compound & symmetry & case & theory & remark & result \\
\hline
Si–Cl bond scission by OH⁻(aq) in the Si(SiH$_3$)$_3$–Cl cluster representing a halogen-etched Si surface & - & cluster-continuum, 1 added explicit waters, etchant at 1 M, direct pathway without adduct intermediate & r2SCAN-D4/SMD//B3LYP-D4 & this method missed its lab check; the change with temperature is unreliable; rough, as its top isn't a saddle; with so few waters the barrier may be far off & base-10 logarithm of the per-bond Eyring rate in s⁻¹ at 80 °C and an etchant concentration of 1 mol L⁻¹ 7.4 \\
tetragonal AlN$_2$Ti & I4$_1$/amd & B trapped at a vacancy of N, B in a N vacancy surrounded by 3 Ti and 3 Al, vacancy creation included, B supplied by B$_2$H$_6$ decomposition to H$_2$, removed N to pure N & r2SCAN+rVV10 on rescaled r2SCAN geometries & not checked against measurements & dissolution energy neglecting zero-point vibrations 3.98 eV; solution energy E$_{sol}$ with r²SCAN ZPE 3.67 eV \\
the reaction MoO2Cl2* → MoO2Cl* + Cl* on Si-terminated tetragonal MoSi2(112) precovered with 4.0 N(CH3)2 per nm² & - & 1.24 nm² cell & harmonic transition-state theory on r2SCAN+rVV10//rev-vdW-DF2 & the same calculation in rev-vdW-DF2 missed its lab check on clean surfaces' barriers; the saddle has no imaginary mode on a rigid slab; the surface itself rearranges; any barrier to entering the layer is left out; may be too fast, as any rise to the separated fragments isn't counted & log10 γ (reaction probability per gas-phase collision with the surface, no blocking by the layer, 300 °C) 0.0 \\
Ni3Sn4 & C2/m & Ni3Sn4-type structure, axes b < c < a, β = 105°, in shear on (100) along [010], other stresses relaxed & GGA-PBEsol & - & true shear stress at a shear strain of 21% 9.19 GPa; true shear stress at a shear strain of 24.5% 9.51 GPa; true shear stress at a shear strain of 25.4% 9.48 GPa; true shear stress at a shear strain of 26.2% 9.12 GPa; true shear stress at a shear strain of 28% 5.33 GPa \\